Calculated properties

| Compound | Space group | Case | Method | Remark | Result | measured |
|---|---|---|---|---|---|---|
| indium gallium aluminum nitride (InGaAl4N6) | No. 156 | ε_biax = +1.5% in the (0001) plane, all other strains zero | DFT-PBE | - | directional harmonic mean hole mass ⟨1/m_h*⟩⁻¹ 0.773 m0 | - |
| silver tantalum niobium oxide (Ag2TaNbO6) | No. 148 | uniaxially strained by +2% along [0001] | optB88-vdW | doubtful | directional harmonic mean hole mass ⟨1/m_h*⟩⁻¹ 1.626 m0 | - |
| wurtzite MgO | P63mc | on the lattice of ZnO | DFT-PBEsol | - | directional harmonic mean hole mass ⟨1/m_h*⟩⁻¹ 1.040 m0; G_VRH 49.01 GPa; modulus of elasticity (Hill average) 130.0 GPa; C11 198.9 GPa; C12 102.4 GPa | unstrained MgO (Fm-3m): shear modulus 129 GPa (treated as isotropic solid), Young's modulus 332 GPa (polycrystal) |
| W3MoSe6Te2 | No. 25 | uniaxially strained by -2% along [001] | DFT-PBEsol | doubtful | directional harmonic mean hole mass ⟨1/m_h*⟩⁻¹ 0.675 m0 | - |
| ordered Hf0.5Zr0.5Se2 | No. 59 | - | DFT-PBE | doubtful: the gap is so narrow that the bands may be inverted | directional harmonic mean hole mass ⟨1/m_h*⟩⁻¹ 0.262 m0 | - |
| calcium tin lead chloride (CaSnPbCl6) | No. 149 | (0001) plane strained biaxially by -1.2% | revTPSS | - | directional harmonic mean hole mass ⟨1/m_h*⟩⁻¹ 0.888 m0 | - |
| cesium lead iodide (CsPbI3) | No. 140 | uniaxially strained by +2.4% along [100] | rSCAN | - | directional harmonic mean hole mass ⟨1/m_h*⟩⁻¹ 0.206 m0 | - |
| BaPb2As2O8 | No. 1 | (010) plane strained biaxially by -1% | DFT-PBE | - | directional harmonic mean hole mass ⟨1/m_h*⟩⁻¹ 1.788 m0; ΔE vs. the undeformed cell 0.933 meV atom⁻¹; mean in-plane stress σ_∥ (positive = tensile) -0.923 GPa | - |
| Mg4As2O9 | No. 147 | - | DFT-r2SCAN | doubtful | directional harmonic mean hole mass ⟨1/m_h*⟩⁻¹ 2.445 m0 | - |
| scandium indium aluminum nitride (Sc3In2Al3N8) | No. 8 | (010) plane strained biaxially by +0.75% | DFT-PBE | - | directional harmonic mean hole mass ⟨1/m_h*⟩⁻¹ 0.508 m0; ΔE vs. the undeformed cell 1.048 meV atom⁻¹; mean in-plane stress σ_∥ (positive = tensile) 2.188 GPa | - |
| GeTiO3 | No. 99 | - | DFT-PBEsol | - | directional harmonic mean hole mass ⟨1/m_h*⟩⁻¹ 0.608 m0 | - |
| cubic LaAlO3 | Pm-3m | +2.4% biaxial strain in the (001) plane, other dimensions held | DFT-PBE | doubtful | directional harmonic mean hole mass ⟨1/m_h*⟩⁻¹ 0.933 m0 | - |
| barium lead tin oxide (BaPbSn2O6) | No. 38 | (001) plane strained biaxially by -0.5% | PBE+D3(BJ) | doubtful | directional harmonic mean hole mass ⟨1/m_h*⟩⁻¹ 1.415 m0 | - |
| TlPbI3 | Pm-3m | at 6 GPa | DFT-PBEsol | - | directional harmonic mean hole mass ⟨1/m_h*⟩⁻¹ 0.034 m0 | - |
| zinc bismuth telluride (ZnBi2Te4) | - | 2D form, strained +1.2% along both in-plane axes | revPBE | - | directional harmonic mean hole mass ⟨1/m_h*⟩⁻¹ 0.441 m0; ΔE vs. the undeformed cell 1.470 meV atom⁻¹; average in-plane stress σ_2D (+ tensile, − compressive) 1.016 N/m | - |
| alpha-Si3N4 | No. 159 | (0001) plane strained biaxially by +1% | GFN1-xTB (tight binding) | - | directional harmonic mean hole mass ⟨1/m_h*⟩⁻¹ 2.510 m0 | - |
| W2Se3Te | - | sheet, +3.2% biaxial strain in its plane | DFT (LDA) | - | directional harmonic mean hole mass ⟨1/m_h*⟩⁻¹ 1.783 m0 | - |
| Cs2Pb2ClBr5 | No. 42 | ε_biax = -2.4% in the (010) plane, all other strains zero | rev-vdW-DF2 | - | directional harmonic mean hole mass ⟨1/m_h*⟩⁻¹ 0.227 m0 | - |
| InS | - | sheet, -2.4% uniaxial strain along a shortest lattice vector | AM05 | doubtful | directional harmonic mean hole mass ⟨1/m_h*⟩⁻¹ 2.789 m0 | - |
| WSSe | - | 2D form | DFT-PBEsol | doubtful | directional harmonic mean hole mass ⟨1/m_h*⟩⁻¹ 0.495 m0 | - |
| Ag2CaO2 | C2/c | - | DFT-PBE | doubtful | directional harmonic mean hole mass ⟨1/m_h*⟩⁻¹ 1.626 m0 | - |
| Hf2ZrTiO8 | C222 | +3.6% biaxial strain in the (001) plane | PBE+SOC | - | directional harmonic mean hole mass ⟨1/m_h*⟩⁻¹ 1.981 m0; ΔE vs. the undeformed cell 20.01 meV atom⁻¹; mean in-plane stress σ_∥ (positive = tensile) 6.435 GPa | - |
| tin hafnium titanium oxide (Sn2HfTiO6) | No. 38 | uniaxially strained by -1.2% along [001] | DFT-PBEsol | - | directional harmonic mean hole mass ⟨1/m_h*⟩⁻¹ 0.470 m0; ΔE vs. the undeformed cell 0.848 meV atom⁻¹; stress along the uniaxial loading direction (positive for tension) -1.474 GPa | - |
| magnesium cadmium zinc sulfide (MgCdZn2S4) | No. 156 | - | DFT-PBE | - | directional harmonic mean hole mass ⟨1/m_h*⟩⁻¹ 0.537 m0 | - |